When an O atom (bonded to 4 In; 3.69 Å from the defect) at interstitial H (charge -1; as a hydroxyl; nearest metals In at 2.9 Å, In at 2.9 Å, In at 2.9 Å, In at 3.0 Å and In at 3.0 Å) in amorphous form of In2O3 is calculated with HSE06 on r2SCAN geometries (remark: such values missed their lab check; a learned potential made the glass; it may ionize in a larger cell; metals trap two of the electrons, and in HSE06 such forms are almost never as stable as charge +1; includes a lasting rearrangement of the glass), the NQCC C_Q for ¹⁷O is -2.98 MHz.
We ran B2GP-PLYP-D3(BJ)//ωB97X-D3(BJ) on the gas-phase dissociative electron attachment e⁻ + PH2(tBu) → PH2⁻ + tBu (remark: not checked against measurements) and found that its thermochemical threshold at 0 K is 1.60 eV.
When the reaction SiH3CH3(g) → SiH2CH3* + H* (dissociative adsorption; SiH2CH3 goes to the Ge atom and H to the Si atom) at neighbouring atoms of two dimers in one row (bare Si and bare Ge) on bare Si(001)-2×1 surface (2.36 nm² cell) is calculated with RPBE//r2SCAN+rVV10 (remark: not checked against measurements), the pre-reaction adsorption energy, negative when bound is 0.00 eV.
When Mo(NH)Cl* → Mo(NH)* + Cl* on the Mo/N-terminated β-Mo2N(001) surface is calculated with RPBE//rev-vdW-DF2 (remark: this method puts whole depositions too far uphill; the program warned about an electronic state), the ΔEr (each adsorbed species calculated separately) is 0.96 eV.
When the transition state in the aqueous cleavage of the Sn-O bond of Sn(OH)3-OSi(OH)3 (a cluster model of a silicate of Sn) by acid hydrolysis with H3O⁺ (3 further explicit waters, etchant at 1 mol/L, hydrolysis; at this point: Sn-O breaks) is calculated with B3LYP-D4/C-PCM, the Sn–O_LG distance (LG: leaving group) is 2.994 angstrom and the imag. freq. (abs. value) is 68 1/cm.
When the reaction [C6H6N]* + Hf(MeCp)2Me(OMe) → Me* + [C6H6N]Hf(MeCp)2(OMe) (Hf(MeCp)2Me(OMe) = methoxo(methyl)bis(methylcyclopentadienyl)hafnium) at a full inhibitor layer of aniline (bound by aniline + OH* → C6H6N* + H2O; 4.2 per nm²) on amorphous HfO2 with 6.7 OH per nm² (1.19 nm² cell, gas at 10 Pa) is calculated with transition-state theory on rev-vdW-DF2//r2SCAN+rVV10 (remark: not checked against measurements; a higher saddle may lie on the way; from a constrained structure, not a true saddle; one patch of a glass that a learned potential made; with estimated vibrations), the Arrhenius parameter Ea for the rate constant from the adsorbed state at 250 °C is 2.67 eV, the lg(k/s⁻¹) for the reaction starting from the adsorbed state, 250 °C is -14.9, the log kb (base 10, backward reaction, s⁻¹) at 250 °C is -10.5 and the log10 of the reaction probability at 250 °C is -28.1.
When Ta(NtBu)(NEtMe)3 adsorbed on α-cristobalite SiO2(101) with 4.9 single silanols per nm² (coverage 0.61 per nm², intact) is calculated with r2SCAN+rVV10, the O-H(surf)···N hydrogen bond length (shortest, H···N) is 1.65 angstrom, the largest Ta-N bond length change upon adsorption is 0.080 angstrom and the largest C-N bond length change upon adsorption is 0.018 angstrom.
We ran rev-vdW-DF2 on Ru(Me-amd)2 adsorbed on Ru(10-11) (Me-amd: N,N'-dimethylacetamidinate) (remark: this method missed its lab check) and found that its formation energy referenced to solid Ru and gas-phase CH4, NH3 and H2 is 5.11 eV.
When a random distribution of H on the C sublattice of cubic TiC (Fm-3m) (12.0 per 100 lattice sites, or 24% of the C sites) is calculated with r2SCAN on PBEsol geometries, the Fermi-level DOS per atom is 0.33 states/(eV atom).
When P at an interstitial site (P_i) in cubic NiAl (Pm-3m) (most stable site, P taken from P2 gas) is calculated with r2SCAN+rVV10 on rescaled r2SCAN geometries (remark: not checked against measurements), the E_sol (no ZPE) is 3.21 eV and the ΔE_sol (with r2SCAN ZPE correction) is 3.25 eV.
When BH3 on OH/H-terminated Si(100)-(2×1), one of each per dimer, with the OH groups all on one side of the dimer row (coverage 0.85 per nm², intact) is calculated with r2SCAN+rVV10, the substrate deformation energy E_def,sub is 0.13 eV, the adsorbate contribution to the deformation energy is 0.59 eV, the interaction energy of the strained adsorbate and surface in the distortion/interaction analysis is -1.89 eV, the non-local dispersion part of the adsorption energy is -0.12 eV, the ΔZPE of adsorption is 0.14 eV and the highest harmonic wavenumber of the adsorbate is 2547 1/cm.
When an Al substitutional on Si (Al_Si) in orthorhombic Si2N2O (Cmc2_1) (net spin 2 μB at charge +1 and 1 μB at charge 0) is calculated with HISS + one-dimensional multiphonon theory with HSE06 coupling (remark: near or past the s-wave limit, so it only shows fast capture; such values missed their lab check badly, and real capture can be far faster), the direct MPE hole capture cross section at 300 K (initial charge 0) is 4.5e-15 cm².
We ran DFT (PBEsol) on perovskite CaTiO3 ((110) film at +2% biaxial strain, space group Pna21) (remark: not checked against measurements) and found that its ΔE_strain relative to the unstrained structure is 25.8 meV per formula unit and its average in-plane stress (tensile positive) is 4.1 GPa.
When a Ga atom (neighbours O at 1.83, 1.88 and 1.88 Å; H at 1.59 Å; nearest metal Zn at 3.05 Å; 1.59 Å from the defect) at an O vacancy holding one H (charge +1; as H on metal; the missing O was bonded to 2 Ga and 2 Zn; nearest metals Ga at 1.8 Å, Ga at 2.3 Å, Zn at 2.3 Å, Zn at 2.5 Å and Zn at 3.2 Å) in amorphous mixed oxide of indium, gallium and zinc in the atomic proportions 1:3:6 is calculated with HSE06 on r2SCAN geometries (remark: such values missed their lab check; a learned potential made the glass), the ⁷¹Ga quadrupole coupling constant (C_Q) is -12.3 MHz and the ηQ is 0.70.
When the reaction O-H* + SiCl4 → O-SiCl3* + HCl on amorphous Al2O3 surface with an OH density of 7.2 nm⁻² (1.11 nm² cell, gas at 10 Pa) is calculated with transition-state theory on r2SCAN+rVV10 (remark: not checked against measurements; one patch of a glass that a learned potential made; other bonds change too; the slab has a lower form), the Arrhenius activation energy of the gaseous product's desorption step, 250 °C is 0.40 eV, the log10 of the product desorption prefactor in s⁻¹ (250 °C) is 15.1 and the log10 of the desorption rate constant of the gaseous product in s⁻¹ at 250 °C is 11.3.
When an O atom (bonded to 1 In and 2 Zn; 3.29 Å from the defect) at interstitial H (charge -1; as a hydroxyl; nearest metals Zn at 2.6 Å, Zn at 2.6 Å, In at 2.7 Å, Ga at 2.8 Å and Ga at 3.1 Å) in amorphous InGaZnO4 of low density (4.75 g/cm³) is calculated with LAK on r2SCAN geometries (remark: such values missed their lab check; a learned potential made the glass; metals trap two of the electrons, and in HSE06 such forms are almost never as stable as charge +1), the NQCC C_Q for ¹⁷O is 4.77 MHz.